the dissociation of adsorbed RuOF4 into adsorbed RuF4 and O on Al-precovered Ru(0001) (13.8 Al atoms per nm²) (cell cross-section 1.02 nm^2) was studied in harmonic transition-state theory on rev-vdW-DF2 (remark: this method missed its lab check on clean surfaces' barriers; no saddle, as the path falls straight to the products; may be too fast, as any rise to the separated fragments isn't counted; further bonds break past the saddle), where its log10 of the reaction probability per collision from the gas (300 °C) equals 0.0.
the reaction N2H4* → 2 NH2* on Mo(321) precovered with 9.0 CO per nm² (1.11 nm² cell) was studied in harmonic transition-state theory on r²SCAN+rVV10//rev-vdW-DF2 (remark: the same calculation in rev-vdW-DF2 missed its lab check on clean surfaces' barriers; the layer has a lower arrangement that the search missed; counts from the reactant's rearranged layer; the search may have missed a lower arrangement of the layer; any barrier to entering the layer is left out), where its log10 of the reaction probability per collision from the gas (300 °C, if the layer doesn't block it) equals 0.0.
Within harmonic transition-state theory on RPBE//rev-vdW-DF2, the reaction RhCp(CO)2* → RhCp(CO)* + CO* on Rh(211) precovered with 7.9 NH per nm² (1.78 nm² cell) (remark: the barrier may be too high, as the path starts above the reactants' lowest state; may be too fast, as any rise to the separated fragments isn't counted) is found to have a log10 of the reaction probability per collision from the gas (300 °C, if the layer doesn't block it) of -12.4.